Calculated properties

When a (100)-oriented surface of monoclinic FeIn$_{3}$Ti$_{2}$O$_{10}$ (#4) (top layer O, then O and 2 O) is calculated with r2SCAN+U, the outward displacement of the outermost O atoms relative to the slab centre is 0.06 Å.
When a (10$\bar{1}$)-oriented surface of monoclinic RbCrO$_{3}$Cl (#14) (top layer Cl, then half a plane of O and CrO) is calculated with r2SCAN, the outward displacement of the outermost Cl atoms relative to the slab centre is -0.01 Å.
We ran r2SCAN+rVV10 on a (110)-oriented surface of orthorhombic Cs$_{2}$Te$_{2}$ (#55) (top layer Cs, then Te) and found that its outward displacement of the outermost Cs atoms relative to the slab centre is -0.25 Å.
When a (111)-oriented surface of orthorhombic Ba$_{2}$CaPd$_{3}$O$_{6}$ (#69) (top layer O, then CaPdO) is calculated with r2SCAN, the outward displacement of the outermost O atoms relative to the slab centre is -0.38 Å.
When a (0001)-oriented surface of trigonal SrGeWO$_{6}$ (#149) (top layer half a plane of Sr, then 3 O) is calculated with r2SCAN, the outward displacement of the outermost Sr atoms relative to the slab centre is -0.51 Å.
When a (100)-oriented surface of monoclinic Zn$_{2}$Si$_{2}$AsP$_{3}$ (#5) (top layer half a plane of P, then ZnSi) is calculated with r2SCAN, the outward displacement of the outermost P atoms relative to the slab centre is 0.07 Å.
When a (100)-oriented surface of monoclinic SrSnSiO$_{5}$ (#15) (top layer O, then O and SrSnSiO) is calculated with r2SCAN, the outward displacement of the outermost O atoms relative to the slab centre is -0.16 Å.
When a (021)-oriented surface of orthorhombic Ta$_{2}$NiS$_{5}$ (#63) (top layer S, then S, Ta, Ni and S) is calculated with r2SCAN+rVV10, the outward displacement of the outermost S atoms relative to the slab centre is -0.18 Å.
We ran r2SCAN on a (100)-oriented surface of Ruddlesden-Popper Ca$_{3}$Ti$_{2}$O$_{7}$ (top layer O, then Ca) and found that its outward displacement of the outermost O atoms relative to the slab centre is -0.02 Å.
When the (001) surface of Ca2MoO4 (Pbca) (ending in O over Ca) is calculated with r2SCAN+U, the outward displacement of the outermost O atoms relative to the slab centre is -0.03 Å.
When the TmCo₄B(101̄1) surface (P6/mmm, hexagonal) (terminated by a half-occupied layer of Tm, with Co beneath) is calculated with r2SCAN, the outward displacement of the outermost Tm atoms relative to the slab centre is -0.10 Å.
We ran r2SCAN+rVV10 on a (010)-oriented surface of orthorhombic Y$_{3}$SbTe$_{2}$ (#71) (top layer Y$_{3}$SbTe$_{2}$, then Y$_{3}$SbTe$_{2}$) and found that its outward displacement of the outermost Y atoms relative to the slab centre is -0.20 Å, its outward displacement of the outermost Sb atoms relative to the slab centre is 0.19 Å and its outward displacement of the outermost Te atoms relative to the slab centre is 0.28 Å.
We ran r2SCAN on a (001)-oriented surface of triclinic Mg$_{2}$V$_{2}$O$_{7}$ (#2) (top layer O, then O, Mg and V) and found that its outward displacement of the outermost O atoms relative to the slab centre is 0.08 Å.
We ran r2SCAN on a (100)-oriented surface of monoclinic YSe$_{2}$ (#14) (top layer half a plane of Se, then Y) and found that its outward displacement of the outermost Se atoms relative to the slab centre is -0.13 Å.
When the (20-1) surface of CsTh2(PO4)3 (C2/c) (ending in O over O and O) is calculated with r2SCAN, the outward displacement of the outermost O atoms relative to the slab centre is -0.08 Å.
We ran r2SCAN+rVV10 on a (011)-oriented surface of orthorhombic K$_{2}$ReOCl$_{5}$ (#62) (top layer KCl, then Cl and O) and found that its outward displacement of the outermost Cl atoms relative to the slab centre is 0.05 Å and its outward displacement of the outermost K atoms relative to the slab centre is -0.24 Å.
We ran r2SCAN on a (10$\bar{1}$0)-oriented surface of hexagonal Sc$_{3}$In (#194) (top layer ScIn, then 2 Sc) and found that its outward displacement of the outermost In atoms relative to the slab centre is -0.14 Å and its outward displacement of the outermost Sc atoms relative to the slab centre is 0.03 Å.
When a (111)-oriented surface of orthorhombic Ba$_{4}$CoNbO$_{8}$ (#65) (top layer O, then 2 Ba) is calculated with r2SCAN+U, the outward displacement of the outermost O atoms relative to the slab centre is -0.03 Å.
We ran r2SCAN+rVV10 on the (130) surface of In2Te3 (Imm2) (ending in In over Te) and found that its outward displacement of the outermost In atoms relative to the slab centre is -2.05 Å.
When a (001)-oriented surface of monoclinic Ba$_{2}$GaGeN (#11) (top layer Ba, then Ge) is calculated with r2SCAN+rVV10, the outward displacement of the outermost Ba atoms relative to the slab centre is -0.08 Å.
When the (001) surface of FePS (P21/c) (ending in P over S) is calculated with r2SCAN, the outward displacement of the outermost P atoms relative to the slab centre is -0.32 Å.
We ran r2SCAN on a (130)-oriented surface of orthorhombic W$_{3}$NiB$_{3}$ (#63) (top layer 2 B, then W$_{2}$B) and found that its outward displacement of the outermost B atoms relative to the slab centre is -0.02 Å.
When a (11$\bar{1}$)-oriented surface of monoclinic PbBiO(AsO$_{4}$) (#12) (top layer Pb, then O) is calculated with r2SCAN, the outward displacement of the outermost Pb atoms relative to the slab centre is -0.10 Å.
We ran r2SCAN on the (001) surface of Ce2CrN3 (Immm) (ending in N over Ce) and found that its outward displacement of the outermost N atoms relative to the slab centre is -0.04 Å.